DFT results

HfV3O8 [Pmmm], Bi substituting for V (site 1 of 3), 1 in 9 by PBEsol => ΔE_sub 3.94 eV
(10-10)-oriented InAu2Ca surface [P63/mmc], d_slab = 12.2 Å by HSE06 => mean density of states in a window of roughly ±0.2 eV centred on EF 0.409 states/eV per atom
Ga3Al2P4Sb [Imm2] by r2SCAN => E_f -0.49 eV atom⁻¹
Ga2InTe3, V_Te[0] defect (site 2 of 6) in a sheet, 36-atom host supercell by HSE03 (remark: doubtful) => ionisation energy 5.35 eV
AgAuSc [P4/nmm] by HSE06 (remark: doubtful: it includes the strain energy of another functional's geometry) => E_f -0.62 eV atom⁻¹
SnAl2Sr3O9 [P-3m1] by r2SCAN => volume per atom 11.8 Å^3/atom
VWTa2S8 [P3m1] by rVV10 => mean density of states in a window of roughly ±0.4 eV centred on EF 0.447 states/eV per atom, spin polarisation near the Fermi level -11.11 %, largest atomic spin magnetic moment 0.860 μ_B
Ni4PtSc5 [P4/mmm], Pt_Sc[0] defect (site 2 of 3), 40-atom cell, chemical potentials of the pure elements by r2SCAN (remark: doubtful) => formation enthalpy -0.09 eV